Relaxed structures from a DFT study of these cases:
- a 2-atom Re cluster on bare NiAl(110)
- a single Re adatom on bare NiAl(110)
- a 3-atom Re cluster on bare NiAl(110)
- a 4-atom Re cluster on bare NiAl(110)
- a 5-atom Re cluster on bare NiAl(110)
- a 6-atom Re cluster on bare NiAl(110)

They can include metastable forms and reference structures, such as a clean host or a free molecule. Learned potentials proposed many of the starting structures, and made any amorphous part.

A slab (Al32Ni32Re4, net moment 1.5 μB), relaxed in r2SCAN+rVV10 with the first 32 atoms held:
68
Lattice="11.4299 0 0 -5.7149 8.0822 0 0 0 24.6" pbc="T T F"
Al 1.429 0 2
Al 4.286 0 2
Al 7.144 0 2
Al 10.001 0 2
Ni 0 2.021 2
Ni 2.858 2.021 2
Ni 5.715 2.021 2
Ni 8.572 2.021 2
Al -1.429 4.041 2
Al 1.429 4.041 2
Al 4.286 4.041 2
Al 7.144 4.041 2
Ni -2.858 6.062 2
Ni 0 6.062 2
Ni 2.858 6.062 2
Ni 5.715 6.062 2
Ni 0 0 4.021
Ni 2.858 0 4.021
Ni 5.715 0 4.021
Ni 8.572 0 4.021
Al -1.429 2.021 4.021
Al 1.429 2.021 4.021
Al 4.286 2.021 4.021
Al 7.144 2.021 4.021
Ni -2.858 4.041 4.021
Ni 0 4.041 4.021
Ni 2.858 4.041 4.021
Ni 5.715 4.041 4.021
Al -4.286 6.062 4.021
Al -1.429 6.062 4.021
Al 1.429 6.062 4.021
Al 4.286 6.062 4.021
Ni 0 2.005 6.032
Ni 2.907 2.016 6.012
Ni 5.716 2.021 6.028
Ni 8.523 2.017 6.012
Al 4.303 4.061 6.016
Al 7.129 4.063 6.015
Ni -2.843 6.063 6.05
Ni 2.842 6.06 6.043
Al -4.247 8.079 6.047
Al -1.404 8.068 6.016
Al 1.406 8.069 6.016
Al 4.246 8.078 6.04
Al -1.426 4.032 6.053
Al 1.424 4.03 6.055
Ni 0.001 6.028 6.065
Ni 5.715 6.089 6.066
Ni -0.016 0.071 7.947
Ni 2.942 4.063 7.923
Ni 5.714 4.054 7.947
Ni 8.488 4.062 7.917
Ni 0.005 8.042 7.95
Al 1.596 2.071 8.037
Al 9.829 2.073 8.043
Ni -2.707 8.038 8.047
Ni 2.719 8.033 8.048
Ni 0 3.969 8.079
Al 4.331 2.018 8.167
Al 7.102 2.02 8.167
Al -1.419 5.995 8.184
Al 1.416 5.996 8.184
Al -4.285 6.058 8.198
Al 4.29 6.055 8.195
Re 1.445 0.094 9.948
Re 9.995 0.089 9.963
Re 0.001 2.01 9.958
Re 5.727 7.765 11.685

A slab (Al32Ni32Re4, net moment 0.5 μB), relaxed in r2SCAN+rVV10 with the first 32 atoms held:
68
Lattice="11.4299 0 0 -5.7149 8.0822 0 0 0 24.6" pbc="T T F"
Al 1.429 0 2
Al 4.286 0 2
Al 7.144 0 2
Al 10.001 0 2
Ni 0 2.021 2
Ni 2.858 2.021 2
Ni 5.715 2.021 2
Ni 8.572 2.021 2
Al -1.429 4.041 2
Al 1.429 4.041 2
Al 4.286 4.041 2
Al 7.144 4.041 2
Ni -2.858 6.062 2
Ni 0 6.062 2
Ni 2.858 6.062 2
Ni 5.715 6.062 2
Ni 0 0 4.021
Ni 2.858 0 4.021
Ni 5.715 0 4.021
Ni 8.572 0 4.021
Al -1.429 2.021 4.021
Al 1.429 2.021 4.021
Al 4.286 2.021 4.021
Al 7.144 2.021 4.021
Ni -2.858 4.041 4.021
Ni 0 4.041 4.021
Ni 2.858 4.041 4.021
Ni 5.715 4.041 4.021
Al -4.286 6.062 4.021
Al -1.429 6.062 4.021
Al 1.429 6.062 4.021
Al 4.286 6.062 4.021
Ni 0.06 2.02 6.002
Ni 2.836 2.021 6.045
Ni 5.684 2.021 6.021
Ni 8.544 2.024 5.96
Al -1.447 4.055 6.043
Al 1.469 4.055 5.985
Al 4.272 4.058 6.042
Ni 0.001 6.06 6.027
Ni 5.715 6.067 6.035
Al -4.244 8.067 5.981
Al -1.444 8.068 6.039
Al 4.267 8.067 6.045
Al 7.146 0.004 6.091
Al 7.144 4.04 6.087
Ni -2.853 6.03 6.08
Ni 2.86 6.093 6.079
Al -1.406 2.018 7.839
Ni 0.122 4.128 7.897
Ni -5.587 8.004 7.887
Ni 2.824 4.052 7.964
Ni 5.625 4.052 7.958
Ni -2.884 8.075 7.963
Ni -0.092 8.069 7.958
Al 7.016 2.022 8.072
Ni 8.576 4.019 8.15
Ni 8.559 0.017 8.169
Al 4.216 2.022 8.151
Al -1.437 6.044 8.229
Al 7.139 6.009 8.168
Al 1.422 6.114 8.163
Al 4.284 6.081 8.234
Al 1.353 2.019 8.351
Re 10.646 0.615 9.97
Re 8.716 2.023 9.983
Re -0.724 3.355 9.983
Re -0.544 1.973 11.787

A slab (Al32Ni32Re4, net moment 1 μB), relaxed in r2SCAN+rVV10 with the first 32 atoms held:
68
Lattice="11.4299 0 0 -5.7149 8.0822 0 0 0 24.6" pbc="T T F"
Al 1.429 0 2
Al 4.286 0 2
Al 7.144 0 2
Al 10.001 0 2
Ni 0 2.021 2
Ni 2.858 2.021 2
Ni 5.715 2.021 2
Ni 8.572 2.021 2
Al -1.429 4.041 2
Al 1.429 4.041 2
Al 4.286 4.041 2
Al 7.144 4.041 2
Ni -2.858 6.062 2
Ni 0 6.062 2
Ni 2.858 6.062 2
Ni 5.715 6.062 2
Ni 0 0 4.021
Ni 2.858 0 4.021
Ni 5.715 0 4.021
Ni 8.572 0 4.021
Al -1.429 2.021 4.021
Al 1.429 2.021 4.021
Al 4.286 2.021 4.021
Al 7.144 2.021 4.021
Ni -2.858 4.041 4.021
Ni 0 4.041 4.021
Ni 2.858 4.041 4.021
Ni 5.715 4.041 4.021
Al -4.286 6.062 4.021
Al -1.429 6.062 4.021
Al 1.429 6.062 4.021
Al 4.286 6.062 4.021
Al 1.37 0 6.046
Al 4.345 0.001 6.047
Al 7.185 0 5.984
Al 9.959 0 5.984
Ni -0.061 2.033 6.026
Ni 5.776 2.035 6.024
Ni 8.573 2.054 6.035
Ni 0.061 6.05 6.025
Ni 2.857 6.029 6.035
Ni 5.654 6.048 6.023
Ni 2.857 1.967 6.051
Al 1.451 4.007 6.059
Al 4.261 4.007 6.061
Al -1.451 4.075 6.06
Al 7.169 4.076 6.061
Ni -2.856 6.116 6.051
Ni 8.573 0.001 7.933
Ni 0.001 4.041 7.95
Ni 5.714 4.042 7.946
Ni 2.858 0 7.975
Ni 5.961 0.004 8.003
Ni 5.469 8.08 8.003
Al 1.266 1.991 8.058
Al 4.446 1.993 8.057
Ni 2.856 3.878 8.115
Ni -2.856 4.206 8.116
Al -1.265 6.092 8.057
Al 6.983 6.09 8.056
Al 7.211 2.091 8.178
Al 9.938 2.089 8.181
Al 1.492 5.995 8.181
Al 4.219 5.993 8.178
Re 4.515 0 9.967
Re 2.856 1.672 10.006
Re -2.856 6.408 10.005
Re -4.515 8.08 9.966

A slab (Al32Ni32Re4, net moment 0.6 μB), relaxed in r2SCAN+rVV10 with the first 32 atoms held:
68
Lattice="11.4299 0 0 -5.7149 8.0822 0 0 0 24.6" pbc="T T F"
Al 1.429 0 2
Al 4.286 0 2
Al 7.144 0 2
Al 10.001 0 2
Ni 0 2.021 2
Ni 2.858 2.021 2
Ni 5.715 2.021 2
Ni 8.572 2.021 2
Al -1.429 4.041 2
Al 1.429 4.041 2
Al 4.286 4.041 2
Al 7.144 4.041 2
Ni -2.858 6.062 2
Ni 0 6.062 2
Ni 2.858 6.062 2
Ni 5.715 6.062 2
Ni 0 0 4.021
Ni 2.858 0 4.021
Ni 5.715 0 4.021
Ni 8.572 0 4.021
Al -1.429 2.021 4.021
Al 1.429 2.021 4.021
Al 4.286 2.021 4.021
Al 7.144 2.021 4.021
Ni -2.858 4.041 4.021
Ni 0 4.041 4.021
Ni 2.858 4.041 4.021
Ni 5.715 4.041 4.021
Al -4.286 6.062 4.021
Al -1.429 6.062 4.021
Al 1.429 6.062 4.021
Al 4.286 6.062 4.021
Ni -0.007 2.008 6.02
Ni 2.883 2.018 5.997
Ni 5.715 2 6.028
Ni 8.561 2.016 6.026
Al -1.427 4.037 6.036
Al 1.428 4.043 6.036
Al 4.293 4.042 6.035
Al 7.137 4.034 6.032
Ni -2.849 6.047 6.025
Ni -0.003 6.056 6.029
Ni 2.846 6.06 6.029
Ni 5.714 6.06 6.03
Al -4.245 8.072 6
Al 1.42 8.074 6.036
Al 4.257 8.07 6.026
Al -1.442 8.069 6.064
Ni 2.895 4.041 7.936
Ni 8.542 4.038 7.935
Ni 5.768 7.909 7.854
Ni -0.003 8.059 7.947
Al 1.506 2.053 7.981
Ni 5.72 3.997 7.952
Ni -0.002 4.068 8.022
Ni 2.822 8.014 8.026
Al 4.285 1.985 8.141
Al 9.962 2.053 8.057
Ni -2.917 8.031 8.085
Al 7.148 1.988 8.157
Al 1.425 6.031 8.174
Al 4.282 6 8.212
Al 7.155 5.991 8.199
Al -1.438 6.051 8.169
Re 10.096 0.319 9.953
Re 1.056 0.578 9.972
Re 0.055 2.692 10.131
Re -0.943 1.562 11.828

A slab (Al32Ni32Re4, net moment 1 μB), relaxed in RPBE with the first 32 atoms held:
68
Lattice="11.4299 0 0 -5.7149 8.0822 0 0 0 24.6" pbc="T T F"
Al 1.429 0 2
Al 4.286 0 2
Al 7.144 0 2
Al 10.001 0 2
Ni 0 2.021 2
Ni 2.858 2.021 2
Ni 5.715 2.021 2
Ni 8.572 2.021 2
Al -1.429 4.041 2
Al 1.429 4.041 2
Al 4.286 4.041 2
Al 7.144 4.041 2
Ni -2.858 6.062 2
Ni 0 6.062 2
Ni 2.858 6.062 2
Ni 5.715 6.062 2
Ni 0 0 4.021
Ni 2.858 0 4.021
Ni 5.715 0 4.021
Ni 8.572 0 4.021
Al -1.429 2.021 4.021
Al 1.429 2.021 4.021
Al 4.286 2.021 4.021
Al 7.144 2.021 4.021
Ni -2.858 4.041 4.021
Ni 0 4.041 4.021
Ni 2.858 4.041 4.021
Ni 5.715 4.041 4.021
Al -4.286 6.062 4.021
Al -1.429 6.062 4.021
Al 1.429 6.062 4.021
Al 4.286 6.062 4.021
Al 1.377 0 6.122
Al 4.339 0.001 6.122
Al 7.182 0 6.055
Al 9.963 0 6.055
Ni -0.055 2.035 6.093
Ni 2.857 1.968 6.12
Ni 5.771 2.035 6.093
Ni 8.573 2.052 6.097
Al 1.453 4.007 6.143
Al 4.262 4.007 6.143
Al -1.453 4.076 6.143
Al 7.168 4.076 6.143
Ni 0.055 6.048 6.093
Ni 2.857 6.03 6.097
Ni 5.659 6.048 6.093
Ni -2.857 6.115 6.12
Ni 2.858 0 8.143
Ni 5.963 0.001 8.139
Ni 8.572 0.001 8.066
Ni 11.182 0 8.138
Ni 0 4.041 8.1
Ni 5.715 4.042 8.1
Al 1.275 1.985 8.203
Al 4.44 1.985 8.203
Al -1.274 6.098 8.202
Al 6.99 6.098 8.202
Al 7.214 2.091 8.328
Al 9.931 2.09 8.328
Ni 2.857 3.884 8.293
Ni -2.857 4.2 8.294
Al 1.498 5.993 8.329
Al 4.216 5.993 8.328
Re 1.18 -0.001 10.166
Re 4.535 0 10.166
Re 2.857 1.684 10.215
Re -2.857 6.397 10.214

A slab (Al32Ni32Re4), relaxed in RPBE with the first 32 atoms held:
68
Lattice="11.4299 0 0 -5.7149 8.0822 0 0 0 24.6" pbc="T T F"
Al 1.429 0 2
Al 4.286 0 2
Al 7.144 0 2
Al 10.001 0 2
Ni 0 2.021 2
Ni 2.858 2.021 2
Ni 5.715 2.021 2
Ni 8.572 2.021 2
Al -1.429 4.041 2
Al 1.429 4.041 2
Al 4.286 4.041 2
Al 7.144 4.041 2
Ni -2.858 6.062 2
Ni 0 6.062 2
Ni 2.858 6.062 2
Ni 5.715 6.062 2
Ni 0 0 4.021
Ni 2.858 0 4.021
Ni 5.715 0 4.021
Ni 8.572 0 4.021
Al -1.429 2.021 4.021
Al 1.429 2.021 4.021
Al 4.286 2.021 4.021
Al 7.144 2.021 4.021
Ni -2.858 4.041 4.021
Ni 0 4.041 4.021
Ni 2.858 4.041 4.021
Ni 5.715 4.041 4.021
Al -4.286 6.062 4.021
Al -1.429 6.062 4.021
Al 1.429 6.062 4.021
Al 4.286 6.062 4.021
Ni -0.007 2.005 6.102
Ni 2.879 2.021 6.067
Ni 5.713 2.004 6.092
Ni 8.566 2.02 6.101
Al -1.425 4.035 6.114
Al 1.426 4.041 6.115
Al 4.293 4.047 6.114
Al 7.136 4.038 6.109
Ni -2.848 6.048 6.094
Ni -0.003 6.054 6.096
Ni 2.846 6.059 6.101
Ni 5.715 6.068 6.11
Al -4.245 8.072 6.076
Al -1.439 8.069 6.144
Al 1.421 8.076 6.117
Al 4.256 8.072 6.099
Ni 5.761 7.944 7.988
Al 1.497 2.046 8.127
Ni 2.894 4.044 8.086
Ni 5.719 4.004 8.102
Ni 8.543 4.038 8.079
Ni -0.005 8.06 8.099
Al 9.97 2.042 8.232
Ni -0.004 4.06 8.181
Ni 2.819 8.019 8.183
Al 4.288 1.99 8.295
Al 7.146 1.991 8.312
Al -1.438 6.049 8.321
Al 1.421 6.032 8.328
Ni -2.894 8.037 8.253
Al 4.285 6.012 8.396
Al 7.151 6.003 8.366
Re 10.125 0.293 10.176
Re 1.1 0.549 10.175
Re 0.097 2.683 10.365
Re -0.901 1.529 12.083

A slab (Al32Ni32Re5, net moment 1.4 μB), relaxed in r2SCAN+rVV10 with the first 32 atoms held:
69
Lattice="11.4299 0 0 -5.7149 8.0822 0 0 0 24.6" pbc="T T F"
Al 1.429 0 2
Al 4.286 0 2
Al 7.144 0 2
Al 10.001 0 2
Ni 0 2.021 2
Ni 2.858 2.021 2
Ni 5.715 2.021 2
Ni 8.572 2.021 2
Al -1.429 4.041 2
Al 1.429 4.041 2
Al 4.286 4.041 2
Al 7.144 4.041 2
Ni -2.858 6.062 2
Ni 0 6.062 2
Ni 2.858 6.062 2
Ni 5.715 6.062 2
Ni 0 0 4.021
Ni 2.858 0 4.021
Ni 5.715 0 4.021
Ni 8.572 0 4.021
Al -1.429 2.021 4.021
Al 1.429 2.021 4.021
Al 4.286 2.021 4.021
Al 7.144 2.021 4.021
Ni -2.858 4.041 4.021
Ni 0 4.041 4.021
Ni 2.858 4.041 4.021
Ni 5.715 4.041 4.021
Al -4.286 6.062 4.021
Al -1.429 6.062 4.021
Al 1.429 6.062 4.021
Al 4.286 6.062 4.021
Ni -0.018 2.01 6.029
Al -1.487 4.032 5.952
Al 1.413 4.038 5.998
Al 7.173 4.046 6.004
Ni 2.885 6.045 5.987
Ni -0.094 6.078 5.989
Ni 5.782 6.088 6.015
Al 1.473 0.035 6.057
Al 4.274 0.042 6.073
Al 7.142 0.013 6.054
Ni 5.724 2.026 6.082
Ni 8.554 1.989 6.053
Ni 2.876 2.067 6.077
Al 4.324 4.047 6.081
Ni -2.827 6.093 6.084
Al 4.269 8.081 6.071
Ni -0.17 3.973 7.84
Al 1.337 6.096 7.829
Ni 0.059 0.031 7.946
Ni -2.834 4.051 7.935
Ni 5.681 0.089 8.041
Ni 2.772 4.131 8.021
Ni 5.92 4.057 8.033
Al 4.441 6.088 7.995
Ni 2.883 0.061 8.062
Al 7.178 2.014 8.199
Al 9.971 1.971 8.151
Al 1.385 2.05 8.152
Al 4.307 2.104 8.245
Al -4.207 6.106 8.187
Ni 2.844 8.021 8.178
Al -1.372 6.058 8.417
Re 0.916 4.534 9.876
Re 2.827 6.035 9.93
Re 4.498 4.294 10.008
Re 0.513 6.936 10.112
Re 2.676 2.853 10.254

A slab (Al32Ni32Re5, net moment 3.2 μB), relaxed in r2SCAN+rVV10 with the first 32 atoms held:
69
Lattice="11.4299 0 0 -5.7149 8.0822 0 0 0 24.6" pbc="T T F"
Al 1.429 0 2
Al 4.286 0 2
Al 7.144 0 2
Al 10.001 0 2
Ni 0 2.021 2
Ni 2.858 2.021 2
Ni 5.715 2.021 2
Ni 8.572 2.021 2
Al -1.429 4.041 2
Al 1.429 4.041 2
Al 4.286 4.041 2
Al 7.144 4.041 2
Ni -2.858 6.062 2
Ni 0 6.062 2
Ni 2.858 6.062 2
Ni 5.715 6.062 2
Ni 0 0 4.021
Ni 2.858 0 4.021
Ni 5.715 0 4.021
Ni 8.572 0 4.021
Al -1.429 2.021 4.021
Al 1.429 2.021 4.021
Al 4.286 2.021 4.021
Al 7.144 2.021 4.021
Ni -2.858 4.041 4.021
Ni 0 4.041 4.021
Ni 2.858 4.041 4.021
Ni 5.715 4.041 4.021
Al -4.286 6.062 4.021
Al -1.429 6.062 4.021
Al 1.429 6.062 4.021
Al 4.286 6.062 4.021
Al 7.165 0.025 6.034
Al 9.962 0.028 6.022
Ni 5.69 2.02 6.026
Al 1.464 4.025 5.975
Al 4.237 4.03 5.966
Al 7.116 4.041 6.032
Ni -2.842 6.029 6.041
Ni 0.057 6.055 6.009
Ni 2.852 6.074 6.039
Ni 5.646 6.07 6.004
Al -1.426 8.058 6.048
Ni 0.054 1.984 6.099
Ni 2.843 1.987 6.065
Ni 8.576 2.065 6.055
Al -1.379 4.025 6.065
Al -4.269 8.058 6.118
Ni 2.858 3.996 7.925
Ni 5.502 4.017 7.935
Ni 0.066 8.075 7.94
Ni 8.543 0.066 8.038
Ni 0.263 3.989 8.003
Ni -2.886 4.088 8.005
Al 6.988 6.038 7.962
Ni 5.506 8.033 8.039
Al 7.076 2.045 8.118
Al -1.25 6.008 8.052
Al 4.292 1.975 8.166
Al -1.365 2.063 8.152
Al 4.21 6.042 8.205
Al 1.487 6.076 8.18
Ni -2.594 7.98 8.22
Al 1.498 1.914 8.267
Re -4.338 7.841 9.842
Re -1.108 4.187 9.967
Re 6.74 4.165 9.97
Re -2.983 5.81 10.002
Re 8.541 2.679 10.165

A slab (Al32Ni32Re5, net moment 1.1 μB), relaxed in r2SCAN+rVV10 with the first 32 atoms held:
69
Lattice="11.4299 0 0 -5.7149 8.0822 0 0 0 24.6" pbc="T T F"
Al 1.429 0 2
Al 4.286 0 2
Al 7.144 0 2
Al 10.001 0 2
Ni 0 2.021 2
Ni 2.858 2.021 2
Ni 5.715 2.021 2
Ni 8.572 2.021 2
Al -1.429 4.041 2
Al 1.429 4.041 2
Al 4.286 4.041 2
Al 7.144 4.041 2
Ni -2.858 6.062 2
Ni 0 6.062 2
Ni 2.858 6.062 2
Ni 5.715 6.062 2
Ni 0 0 4.021
Ni 2.858 0 4.021
Ni 5.715 0 4.021
Ni 8.572 0 4.021
Al -1.429 2.021 4.021
Al 1.429 2.021 4.021
Al 4.286 2.021 4.021
Al 7.144 2.021 4.021
Ni -2.858 4.041 4.021
Ni 0 4.041 4.021
Ni 2.858 4.041 4.021
Ni 5.715 4.041 4.021
Al -4.286 6.062 4.021
Al -1.429 6.062 4.021
Al 1.429 6.062 4.021
Al 4.286 6.062 4.021
Al 1.411 0 5.966
Al 4.363 0 6.034
Al 7.165 0 6.036
Al 9.922 0.001 5.964
Ni -0.078 2.022 6.042
Ni 2.882 1.989 6.021
Ni 5.773 2.036 6.035
Ni 0.058 6.047 6.035
Ni -2.833 6.093 6.022
Ni 5.636 6.061 6.042
Ni 8.577 2.055 6.067
Al 1.447 4.012 6.055
Al 4.271 4.022 6.068
Al -1.444 4.061 6.068
Al 7.162 4.071 6.056
Ni 2.862 6.027 6.067
Ni 11.277 0.002 7.809
Ni -2.862 8.079 7.856
Ni 8.595 0.002 7.997
Al 1.328 2.001 8.006
Ni 0.007 4.032 7.954
Ni 5.722 4.052 7.954
Al 7.041 6.082 8.008
Ni 5.873 0.002 8.087
Al 4.409 2.002 8.077
Ni 2.857 3.913 8.119
Ni -2.858 4.17 8.119
Al -1.304 6.082 8.079
Al 7.19 2.074 8.179
Al 1.476 6.011 8.179
Al -1.475 2.095 8.335
Al 4.239 5.989 8.334
Re 1.288 0.004 9.891
Re 4.239 0.004 9.999
Re 4.674 8.081 9.992
Re 2.818 1.908 10.07
Re -2.897 6.182 10.069

A slab (Al32Ni32Re5, net moment 0.5 μB), relaxed in r2SCAN+rVV10 with the first 32 atoms held:
69
Lattice="11.4299 0 0 -5.7149 8.0822 0 0 0 24.6" pbc="T T F"
Al 1.429 0 2
Al 4.286 0 2
Al 7.144 0 2
Al 10.001 0 2
Ni 0 2.021 2
Ni 2.858 2.021 2
Ni 5.715 2.021 2
Ni 8.572 2.021 2
Al -1.429 4.041 2
Al 1.429 4.041 2
Al 4.286 4.041 2
Al 7.144 4.041 2
Ni -2.858 6.062 2
Ni 0 6.062 2
Ni 2.858 6.062 2
Ni 5.715 6.062 2
Ni 0 0 4.021
Ni 2.858 0 4.021
Ni 5.715 0 4.021
Ni 8.572 0 4.021
Al -1.429 2.021 4.021
Al 1.429 2.021 4.021
Al 4.286 2.021 4.021
Al 7.144 2.021 4.021
Ni -2.858 4.041 4.021
Ni 0 4.041 4.021
Ni 2.858 4.041 4.021
Ni 5.715 4.041 4.021
Al -4.286 6.062 4.021
Al -1.429 6.062 4.021
Al 1.429 6.062 4.021
Al 4.286 6.062 4.021
Ni -0.02 2.018 6.026
Al -1.488 4.04 5.953
Al 1.413 4.044 5.996
Al 7.171 4.053 6.006
Ni 2.885 6.048 5.981
Ni -0.098 6.085 5.989
Ni 5.786 6.096 6.015
Al 1.471 0.042 6.057
Al 4.274 0.048 6.075
Al 7.143 0.018 6.052
Al 9.986 0.003 6.066
Ni 5.727 2.033 6.077
Ni 8.554 1.996 6.054
Ni 2.878 2.076 6.077
Al 4.328 4.054 6.082
Ni -2.827 6.101 6.087
Ni -0.162 3.985 7.836
Al 1.345 6.104 7.825
Ni 0.056 0.038 7.943
Ni -2.836 4.058 7.934
Ni 5.686 0.1 8.046
Ni 2.773 4.131 8.016
Ni 5.92 4.066 8.039
Al 4.434 6.095 7.987
Ni 2.881 0.07 8.059
Al 9.977 1.983 8.15
Al 7.18 2.025 8.202
Al 1.381 2.054 8.15
Al 4.305 2.11 8.237
Al -4.212 6.115 8.189
Ni 2.845 8.037 8.163
Al -1.376 6.069 8.401
Re 0.926 4.536 9.87
Re 2.828 6.074 9.929
Re 4.479 4.309 10.008
Re 0.502 6.935 10.108
Re 2.671 2.853 10.253

A slab (Al32Ni32Re5, net moment 0.2 μB), relaxed in r2SCAN+rVV10 with the first 32 atoms held:
69
Lattice="11.4299 0 0 -5.7149 8.0822 0 0 0 24.6" pbc="T T F"
Al 1.429 0 2
Al 4.286 0 2
Al 7.144 0 2
Al 10.001 0 2
Ni 0 2.021 2
Ni 2.858 2.021 2
Ni 5.715 2.021 2
Ni 8.572 2.021 2
Al -1.429 4.041 2
Al 1.429 4.041 2
Al 4.286 4.041 2
Al 7.144 4.041 2
Ni -2.858 6.062 2
Ni 0 6.062 2
Ni 2.858 6.062 2
Ni 5.715 6.062 2
Ni 0 0 4.021
Ni 2.858 0 4.021
Ni 5.715 0 4.021
Ni 8.572 0 4.021
Al -1.429 2.021 4.021
Al 1.429 2.021 4.021
Al 4.286 2.021 4.021
Al 7.144 2.021 4.021
Ni -2.858 4.041 4.021
Ni 0 4.041 4.021
Ni 2.858 4.041 4.021
Ni 5.715 4.041 4.021
Al -4.286 6.062 4.021
Al -1.429 6.062 4.021
Al 1.429 6.062 4.021
Al 4.286 6.062 4.021
Al 4.33 0.001 5.979
Al 7.099 0 5.979
Ni 2.909 2.023 6.018
Ni 8.521 2.02 6.017
Ni 5.715 2.057 6.041
Al 4.302 4.071 6.05
Ni -0.001 6.026 6.039
Ni -2.806 6.061 6.021
Ni 2.806 6.063 6.021
Al 1.463 0 6.059
Al 9.968 -0.001 6.063
Ni -0.001 1.986 6.058
Al -1.413 4.013 6.05
Al 1.412 4.013 6.05
Al 7.128 4.07 6.051
Ni 5.715 6.098 6.057
Ni 5.712 -0.001 7.932
Ni -2.858 4.041 7.933
Ni 2.859 4.043 7.931
Ni 3.094 0 7.98
Ni 8.33 -0.001 7.983
Ni 0.015 0.002 8.108
Al 1.602 2.016 8.053
Al 9.83 2.011 8.051
Ni -0.002 3.921 8.087
Ni 5.715 4.158 8.082
Al -4.117 6.068 8.057
Al 4.118 6.071 8.057
Al 4.346 2.074 8.165
Al 7.082 2.074 8.167
Al -1.369 6.008 8.167
Al 1.367 6.007 8.165
Re 1.749 0.006 9.983
Re 9.71 0.005 9.966
Re -0.001 1.756 9.989
Re 5.715 6.34 9.998
Re 0.04 0.011 11.695

A slab (Al32Ni32Re5, net moment 1.3 μB), relaxed in RPBE with the first 32 atoms held:
69
Lattice="11.4299 0 0 -5.7149 8.0822 0 0 0 24.6" pbc="T T F"
Al 1.429 0 2
Al 4.286 0 2
Al 7.144 0 2
Al 10.001 0 2
Ni 0 2.021 2
Ni 2.858 2.021 2
Ni 5.715 2.021 2
Ni 8.572 2.021 2
Al -1.429 4.041 2
Al 1.429 4.041 2
Al 4.286 4.041 2
Al 7.144 4.041 2
Ni -2.858 6.062 2
Ni 0 6.062 2
Ni 2.858 6.062 2
Ni 5.715 6.062 2
Ni 0 0 4.021
Ni 2.858 0 4.021
Ni 5.715 0 4.021
Ni 8.572 0 4.021
Al -1.429 2.021 4.021
Al 1.429 2.021 4.021
Al 4.286 2.021 4.021
Al 7.144 2.021 4.021
Ni -2.858 4.041 4.021
Ni 0 4.041 4.021
Ni 2.858 4.041 4.021
Ni 5.715 4.041 4.021
Al -4.286 6.062 4.021
Al -1.429 6.062 4.021
Al 1.429 6.062 4.021
Al 4.286 6.062 4.021
Al 1.408 0 6.045
Al 9.933 0.001 6.038
Al 4.357 0 6.107
Al 7.159 0 6.109
Ni -0.071 2.024 6.119
Ni 2.883 1.991 6.094
Ni 5.766 2.04 6.107
Ni 8.574 2.051 6.134
Al 1.448 4.01 6.134
Al 4.269 4.026 6.147
Al -1.446 4.057 6.147
Al 7.163 4.073 6.134
Ni 0.052 6.043 6.107
Ni 2.859 6.032 6.134
Ni -2.832 6.091 6.094
Ni 5.644 6.059 6.119
Ni 11.274 0.001 7.964
Ni -2.851 8.08 8.005
Ni 8.583 0.001 8.125
Al 1.344 1.999 8.147
Ni 0.003 4.027 8.099
Ni 5.717 4.056 8.099
Al 7.057 6.084 8.148
Ni 5.876 0.001 8.244
Al 4.401 2.001 8.229
Al -1.313 6.082 8.23
Al 7.193 2.075 8.323
Ni 2.864 3.938 8.289
Ni -2.851 4.146 8.289
Al 1.478 6.009 8.323
Al -1.47 2.09 8.556
Al 4.245 5.994 8.555
Re 1.271 0.003 10.088
Re 4.24 0.004 10.203
Re 10.356 0.001 10.203
Re 2.814 1.924 10.269
Re -2.901 6.164 10.267

A slab (Al32Ni32Re5), relaxed in RPBE with the first 32 atoms held:
69
Lattice="11.4299 0 0 -5.7149 8.0822 0 0 0 24.6" pbc="T T F"
Al 1.429 0 2
Al 4.286 0 2
Al 7.144 0 2
Al 10.001 0 2
Ni 0 2.021 2
Ni 2.858 2.021 2
Ni 5.715 2.021 2
Ni 8.572 2.021 2
Al -1.429 4.041 2
Al 1.429 4.041 2
Al 4.286 4.041 2
Al 7.144 4.041 2
Ni -2.858 6.062 2
Ni 0 6.062 2
Ni 2.858 6.062 2
Ni 5.715 6.062 2
Ni 0 0 4.021
Ni 2.858 0 4.021
Ni 5.715 0 4.021
Ni 8.572 0 4.021
Al -1.429 2.021 4.021
Al 1.429 2.021 4.021
Al 4.286 2.021 4.021
Al 7.144 2.021 4.021
Ni -2.858 4.041 4.021
Ni 0 4.041 4.021
Ni 2.858 4.041 4.021
Ni 5.715 4.041 4.021
Al -4.286 6.062 4.021
Al -1.429 6.062 4.021
Al 1.429 6.062 4.021
Al 4.286 6.062 4.021
Al 1.456 0 6.133
Al 4.324 0.001 6.051
Al 7.103 0 6.051
Al 9.976 0 6.137
Ni 0 1.991 6.12
Ni 2.9 2.024 6.092
Ni 8.53 2.021 6.093
Ni 5.714 2.055 6.108
Al -1.413 4.015 6.135
Al 1.413 4.016 6.135
Al 4.302 4.069 6.135
Al 7.128 4.067 6.136
Ni -0.001 6.027 6.107
Ni -2.815 6.059 6.093
Ni 2.815 6.062 6.094
Ni 5.715 6.092 6.12
Ni 3.087 0 8.116
Ni 5.71 0 8.07
Ni 8.334 0 8.118
Ni -2.856 4.04 8.088
Ni 2.859 4.043 8.087
Al 1.588 2.006 8.196
Al 9.844 2 8.196
Al -4.128 6.077 8.199
Al 4.131 6.083 8.199
Ni 0.017 0.001 8.274
Al 4.348 2.075 8.323
Al 7.08 2.076 8.323
Ni -0.002 3.927 8.272
Ni 5.713 4.155 8.27
Al -1.367 6.007 8.324
Al 1.365 6.007 8.322
Re 1.76 0.003 10.196
Re 9.696 0.003 10.178
Re 0.002 1.769 10.197
Re 5.717 6.321 10.201
Re 0.032 0.006 11.93
